Computed values

| Crystal | Symmetry | System | Method | Electron affinity [eV] |
|---|---|---|---|---|
| (100) Ge1 O2 surface | C2/m | 13.7 Å film | PBEsol | 6.1 |